Simulation summary

Within optB88-vdW//r2SCAN+rVV10, an inhibitor layer of benzaldehyde (bound by benzaldehyde → C7H5O* + ½ H2) on clean Cu(111) (1.48 nm² supercell) (remark: r2SCAN+rVV10 missed its lab check on layers' densities and losses; this layer may not form) is found to have a ΔE_rxn per added molecule, 0 → 0.7 nm⁻² of 0.03 eV, a ΔE_rxn per added molecule, 0.7 → 1.3 nm⁻² of -0.06 eV, a ΔE_rxn per added molecule, 1.3 → 2 nm⁻² of -0.24 eV, a ΔE_rxn per added molecule, 2 → 2.7 nm⁻² of -0.35 eV, a ΔE_rxn per added molecule, 2.7 → 3.4 nm⁻² of -0.51 eV and a ΔE_rxn per added molecule, 3.4 → 4 nm⁻² of -0.69 eV.

SiCl3CH2CHCH2 adsorbed on the Ni/Si termination of NiSi(111) was studied in r2SCAN+rVV10//rev-vdW-DF2 (remark: the same calculation in rev-vdW-DF2 missed its lab check), where its E_ad (negative = bound) equals -2.05 eV and its E_f (vs. CH4(g), SiH4(g), HCl(g), H2(g)) equals -1.38 eV.